Computed values

alpha-quartz SiO2 in P3221, Pt on Si's site, charge 0, spin 1, about C2 symmetry by DD-PBE0 on HSE06 geometries -> total spin population on the O atoms 0.90 electrons, total spin population on the Pt atoms 1.09 electrons, total spin population on the Si atoms 0.01 electrons
anatase TiO2 in I41/amd, Al on Ti's site, charge +1, spin 1, about Cs symmetry, nucleus: Ti with 6 O at 1.85 to 2.10 Å, 2.1 Å from the atom with the most spin by r2SCAN on HSE06 geometries (remark: a lower, rearranged state exists) -> ⁴⁷Ti quadrupolar coupling constant 23.3 MHz, Voronoi spin population of the atom -0.025 electrons
amorphous oxide with a metal composition of In:Ga:Zn = 1:1:4, O atom (bonded to 1 In and 3 Zn; 2.09 Å from the defect) at interstitial H (charge -1; as H on metal; nearest metals Ga at 1.5 Å, In at 2.3 Å, Zn at 2.5 Å, Zn at 2.5 Å and Zn at 3.1 Å) by r²SCAN (remark: not checked against measurements; a learned potential made the glass; usually not the lowest form at this charge; includes a lasting rearrangement of the glass; without the cell's charged background, about 0.2 eV higher per unit of positive charge; with the core hole its sign may differ) -> ΔE$_{B}$(O 1s, initial state) with respect to the pristine-film O average -0.04 eV, initial-state contribution to the O 1s binding energy shift, referenced to the same atom with no defect present 0.11 eV
reaction TiCl$_{4}$(g) + SiH$_{4}$(g) → Ti(SiH$_{3}$)Cl$_{3}$(g) + HCl(g) by ωB97X-D3(BJ) -> bond length r(Ti–Cl) (reactant 1, reacting bond) 2.16 Å, Ti–Cl Mayer bond order in the first reactant (reacting bond) 1.20, atomic charge of Ti in the first reactant from Hirshfeld population analysis 0.42 e, second reactant's reacting H–Si bond length 1.48 Å, MBO(H–Si) for the reacting bond in the second reactant 0.96
RuAl in Pm-3m, Fe on Ru's site at the top of the slip by [001] on (110) by r²SCAN (remark: not checked against measurements; the reference site may not be converged; this method probably overstates the magnetism; the straight path's top, though a path that relaxes sideways is lower) -> segregation energy at the site closest to the fault plane (negative = bound) 0.250 eV, segregation energy at the lowest-energy site near the fault (negative = bound) -0.072 eV
L12 Cu3Au in Pm-3m by GGA-PBEsol -> cell parameter a 3.7131 Å [observed: a = 3.754 Å (ordered, chemically ordered, synchrotron powder XRD)]
diamond cubic Si in Fd-3m, Au on Si's site, charge 0, spin 1/2, about C1 symmetry, nucleus: Si with 4 Si at 2.35 to 2.36 Å, 3.81 Å from the atom with the most spin by PBEsol on HSE06 geometries (remark: not the lowest state that a search found; the ground state is unsure) -> Voronoi spin population of the atom 0.032 electrons
hexagonal lanthanum(III) oxide in P$\bar{3}$m1, oxygen interstitial ($\mathrm{O_{i}}$), charge +1, spin 1/2, about Ci symmetry, nucleus: La with 7 O at 2.28 to 2.73 Å, 2.55 Å from the atom with the most spin, mean of 2 alike by HSE (remark: this charge is never the stable one; the isotropic part lacks core polarization) -> principal ¹³⁹La hyperfine coupling of smallest magnitude -3.54 MHz, lanthanum-139 principal hyperfine constant A$_{2}$ (second largest in magnitude) -3.69 MHz, principal ¹³⁹La hyperfine coupling of largest magnitude 58.4 MHz
AlN(10-10), with one OH on each top Al and one H on each top N, after adsorbing 6.5 HF per nm², 0.93 nm² supercell by rev-vdW-DF2//r2SCAN+rVV10 (remark: a rebuilt layer, which a real surface needn't reach; the starting surface has a lower form) -> shift of the vacuum level from the unmodified surface, relative to the potential deep in the slab -1.41 eV
InMe3 adsorbed on bare α-Al2O3(0001), coverage 0.73 per nm², reacted: split into InCH3 (on O) and 2 × CH3 (on Al), 2 In-C bonds opened by HSE06-D3//r2SCAN+rVV10 (remark: not checked against measurements; other products may be lower) -> reactive chemisorption energy, gas-phase reference (negative = exothermic) -3.38 eV
CO/Ni(111), clean surface, molecularly adsorbed at 1.20 per nm² by RPBE -> shortest adsorbate–surface C–Ni distance 1.96 Å
O vacancy with added 2 H near the interface of amorphous HfO2 on monolayer WSe2, 2.0 Å into the a-HfO$_{2}$ from interface 1 by HISS (remark: one site in one model; the defect moves or rebonds away from this site; includes a wider rearrangement of the stack; a lower structure may be missing; not checked against measurements) -> passivation reaction energy (negative if exothermic) exchanging atoms with H2 molecules (Fermi level at mid-gap of monolayer WSe2) -0.49 eV
Ru(CH2CHCHCH)(PhEt) adsorbed on Ru(10-11), PhEt: ethylbenzene by rev-vdW-DF2 -> shortest bond between an Ru atom of the adsorbate and an Ru atom of the surface 2.46 Å, shortest C-Ru distance (adsorbate C, surface Ru) 2.13 Å, longest intra-adsorbate C-C bond length 1.53 Å, maximum Ru–C bond distance in the adsorbate 2.32 Å, intra-adsorbate C–H bond length 1.14 Å
porous OSG low-k dielectric (SiCOH) with Si:CH3 = 3:2 (represented by Si$_{27}$C$_{18}$O$_{45}$H$_{54}$), reaction Si-O + H2O → Si-OH + H-O of one molecule with one Si-O bond, local geometry of one 1.63 Å bond selected for low product-state energy: target Si linked to 3 O and 1 C, outgoing O to 2 Si with a bridging angle of 160° by r2SCAN+rVV10 (remark: not checked against measurements; the glass is a bond-switching model) -> relative energy ΔE of the reactant complex (free gas + empty glass = 0) -0.28 eV
gas-phase dissociation RuCpEt(CO)2 → RuCp(CO)2 + C2H5 by B2GP-PLYP-D3(BJ)//ωB97X-D3(BJ) (remark: not checked against measurements) -> dissociation energy at 0 K 2.35 eV
gaseous GeCl(OEt), name: chloro(ethoxo)germanium by ωB97X-D3(BJ) -> Ge–Cl separation 2.211 Å, Ge–O separation 1.758 Å, Cl-Ge-O bond angle 101 deg
dissociative ionization of gaseous RhBr(CO) to RhBr⁺ + CO + 2e⁻ by electron impact by B2GP-PLYP-D3(BJ)//ωB97X-D3(BJ) (remark: not checked against measurements) -> E$_{th}$ (thermochemical, 0 K) 10.67 eV
Ni at the Σ11 (113) symmetric tilt boundary about [1$\bar{1}$0] in fcc Rh, substitutional solute on the Rh site, 1.19 atoms nm⁻² by LDA + Landauer transport (remark: the same calculation in r2SCAN missed its lab check on pure metals' clean boundaries; what a magnetic solute adds depends strongly on the functional; the functionals differ on the solute's moment; may not be converged; its magnetic state is unsure) -> additional specific resistance due to the solute 0.016 fΩ m², specific resistance (resistance × area) 0.216 fΩ m², electron reflection coefficient R (mean) 33.7 %, Landauer G/A 1.558 ×10¹⁵ S/m²
reaction Al(CH3)2(Cp)* → Al(CH3)(Cp)* + CH3* on Al/Ir-terminated IrAl(110) by r2SCAN+rVV10//rev-vdW-DF2 (remark: this method puts whole depositions too far uphill) -> ΔE$_{r}$ (each adsorbed species calculated separately) -0.24 eV
the gas-phase dissociative electron attachment e⁻ + SiHFBrI → SiHFBr + I⁻ by CCSD(T)//ωB97X-D3(BJ) (remark: not checked against measurements) -> E$_{th}$ (thermochemical, 0 K) 0.24 eV
CHCHCCCHCHC* → CCHCHC* + CHCHC* on Ir(211) by r2SCAN+rVV10//rev-vdW-DF2 (remark: the same calculation in rev-vdW-DF2 missed its lab check) -> E$_{TS}$ − E$_{IS}$, with the adsorbed reactant as initial state 1.26 eV
gaseous CF3COF⁻, doublet, anion of: trifluoroacetyl fluoride by ωB97X-D3(BJ) -> minimum Hirshfeld charge on a single F atom -0.23 e, most positive stockholder (Hirshfeld) charge of any F atom -0.12 e, minimum Hirshfeld charge on a single C atom -0.10 e, most positive stockholder (Hirshfeld) charge of any C atom 0.14 e, O Hirshfeld charge -0.42 e, minimum Hirshfeld atomic spin population ρ$_{s}$(F) 0.00
zinc-blende boron nitride, substitutional hydrogen on the nitrogen site ($\mathrm{H_{N}}$), Δμ$_{i}$ = 0 for all elements, relative to the elemental phases by HSE (remark: not checked against measurements) -> defect formation energy at mid-gap 7.39 eV, energetically most favorable charge state, Fermi level halfway between VBM and CBM 2 e, defect formation energy at the valence band maximum (q = +2) 1.60 eV, defect formation energy at the valence band maximum (q = +1) 4.73 eV, defect formation energy at the valence band maximum (q = 0) 8.14 eV, defect formation energy at the valence band maximum (q = -2) 16.06 eV
vapor-phase elimination of atomic F from RuH$_{2}$F$_{2}$ to give RuH$_{2}$F by ωB97M-V//ωB97X-D3(BJ) (remark: not checked against measurements; a species has a lower, rearranged form) -> dissociation energy at 0 K 4.72 eV
rutile TiO$_{2}$ with 2 Al_Ti and 1 V_O per 8-f.u. cell, lowest-energy configuration found, (100) film under 0% biaxial strain, space group Cm by r2SCAN+rVV10 (remark: not checked against measurements) -> calculated bandgap 2.57 eV
MFM capacitor at V = 0 (film: Pca21 Hf$_{0.5}$Zr$_{0.5}$O$_{2}$ (001), both electrodes: Mo (110)), 8 cation layers thick, ordered alloy, bcc Mo strained to match the film, abrupt interfaces, single domain, polarization relative to cubic fluorite, 1/2 extra N per outermost cation at the top interface, P pointing toward that interface by RPBE on r2SCAN+rVV10 geometries (remark: not checked against measurements) -> electron barrier shift ΔΦ$_{e}$ at the upper interface (nonstoichiometric minus stoichiometric) 0.17 eV
the gas-phase reaction Sn(SiMe3)Cl3 → SnCl3 + SiMe3 by r2SCAN-D4//PBE0-D3(BJ) -> bond dissociation enthalpy, ΔH_298 277.6 kJ/mol
gaseous GaH2(OMe), name: dihydrido(methoxo)gallium by ωB97M-V//ωB97X-D3(BJ) (remark: not checked against measurements) -> vertical ionization potential 10.20 eV, adiabatic IE 9.35 eV, adiabatic electron affinity 0.22 eV, anion VDE 1.08 eV
Σ7 (111) twist grain boundary in fcc Au by r²SCAN (remark: not checked against measurements) -> reversible work of separation into plain, relaxed crystal faces 1.60 J m⁻², work of separation of the perfect crystal along the grain boundary planes 1.76 J m⁻²
amorphous In-Ga-O with In:Ga = 1:1, O atom (bonded to 2 In and 1 Ga; 3.35 Å from the defect) at interstitial H (charge +1; as a hydroxyl; nearest metals In at 2.6 Å, In at 2.7 Å, Ga at 2.8 Å, In at 2.8 Å and Ga at 2.9 Å) by HSE06 on r2SCAN geometries (remark: such values missed their lab check; a learned potential made the glass) -> C_Q(¹⁷O) 5.21 MHz
amorphous In-Ga-O with In:Ga = 2:1, In atom (bonded to 6 O at 2.11 to 2.44 Å), undefected host, quenched structure no. 2 by LAK on r2SCAN geometries (remark: such values missed their lab check, which had only other elements; a learned potential made the glass) -> QCC C_Q for In-115 -232 MHz
cubic yttrium(III) oxide, nitrogen interstitial ($\mathrm{N_{i}}$), at the chemical-potential limit giving the lowest formation energy, Δμ(N) = -1.03 eV (elemental reference) by r2SCAN with HSE06 band edges (remark: a lower state may be missing; the guest may have taken a host atom's site; not checked against measurements) -> defect formation energy at the valence band maximum (q = -3) 14.70 eV